Calculated properties

Formula & Space group & Functional & Remark & Result \\
\hline
BiFeO$_{4}$ & I4$_{1}$md & r2SCAN+U+rVV10 & - & K$_{0}$ 175 GPa \\
ordered TiGe$_{0.5}$Si$_{1.5}$(13$\bar{1}$) surface & C2 & r2SCAN & on the TiGeSi side of (13−1), next to Si and Ti & kinetic barrier to dissociative adsorption of N$_{2}$ gas with the r2SCAN meta-GGA 0.02 eV; dissociation barrier of adsorbed N$_{2}$ (r2SCAN) 0.72 eV; r2SCAN TS energy for N$_{2}$ dissociation relative to the gas-phase molecule and clean surface 0.02 eV; E$_{ads}$(dissociated N$_{2}$, adjacent fragments, r2SCAN) -1.33 eV \\